Simulation summary

Calculations on Ca3Zn8Ga (R3m) with r2SCAN meta-GGA yield a CIELAB lightness L* of 91, a CIELAB a* (+ red, − green) of -1, a b* of 0.00 and a chroma C* of 1. Calculations on Y5Ga3 (P63/mcm) with r2SCAN meta-GGA yield a mean Bader charge on yttrium atoms of 1.42 e and a mean Bader charge on gallium atoms of -2.36 e.